Computed values

hybrid DFT (HSE06) predicts that BaSrSnGe (C2, No. 5) has a calculated band gap of 0.00 eV.
r2SCAN+D3(BJ) predicts that a Zr4AuIn3(110) slab (P4/mmm, No. 123) (8.8 Å film) has a calculated band gap of 0.00 eV.
HSE03 predicts that a TaIr5(010) slab (Cmmm, No. 65) (11.6 Å film) has a calculated band gap of 0.00 eV.
hybrid DFT (HSE06) predicts that a (100) film of GaSb (about 14 Å thick) has a calculated band gap of 0.00 eV.
hybrid DFT (HSE06) predicts that Zr3Pd4Sb4 (I-42m, No. 121) has a calculated band gap of 0.96 eV.
DFT (PBEsol) predicts that a Ba5Zn4Ga(110) slab (P4/mmm, No. 123) (5.6 Å film) has a calculated band gap of 0.00 eV.
hybrid DFT (HSE06) predicts that a Cs2PoI6(111) slab (Fm-3m, No. 225) (20.3 Å film) has a calculated band gap of 2.57 eV.
DFT (PBEsol) predicts that CoPdCuSn (P3m1, No. 156) has a calculated band gap of 0.00 eV.
HSEsol gives a thin (110)-oriented layer of CaCuBi (about 9 Å thick, with Mg for the outermost Ca) a calculated band gap of 0.27 eV.
hybrid DFT (HSE06) gives an ordered In0.5Al0.5Se(010) slab (P-1, No. 2) (15.1 Å film) a calculated band gap of 1.40 eV.
hybrid DFT (HSE06) gives the (100) surface of La3Zn2Ga (Cmmm) (7.8 Å film) a calculated band gap of 0.00 eV.
hybrid DFT (HSE06) predicts that the (101) surface of SrGa6 (P4/nbm) (7.2 Å film) has a calculated band gap of 0.00 eV.
hybrid DFT (HSE06) predicts that NpRh2Ge2 (I4/mmm) has a calculated band gap of 0.00 eV.
hybrid DFT (HSE06) predicts that Ag4MoWO8 (F-43m, No. 216) has a calculated band gap of 3.49 eV.
r2SCAN+rVV10 gives a FeRh5Ga4(110) slab (P4/mmm, No. 123) (4.2 Å film) a calculated band gap of 0.00 eV.
hybrid DFT (HSE06) predicts that a MgHg2Te3(100) slab (Cmc21, No. 36) (20.6 Å film) has a calculated band gap of 1.50 eV.
hybrid DFT (HSE06) gives a Sr4O3F2(010) slab (C2/m, No. 12) (5.4 Å film) a calculated band gap of 2.46 eV.
hybrid DFT (HSE06) gives the (101) surface of TaNb2Si2 (P4/mbm) (12.3 Å film) a calculated band gap of 0.00 eV.
HSEsol gives Ti2RuCoSi2 (Pmn21, No. 31) a calculated band gap of 0.00 eV.
DFT (r2SCAN) predicts that MgZrPd2 (Fm-3m, No. 225) has a calculated band gap of 0.00 eV.
HISS predicts that a La3Mn2N5(100) slab (Immm, No. 71) (7.2 Å film) (remark: not the ground state) has a calculated band gap of 0.00 eV.
hybrid DFT (HSE06) gives an AgHg2AlS4(100) slab (I-42m, No. 121) (14.4 Å film) a calculated band gap of 2.01 eV.
DFT (r2SCAN) predicts that a Zr2TaRh(110) slab (P4/mmm, No. 123) (7.0 Å film) has a calculated band gap of 0.00 eV.
DFT (r2SCAN) gives CsRb2TaS2Se2 (Fmm2, No. 42) a calculated band gap of 2.85 eV.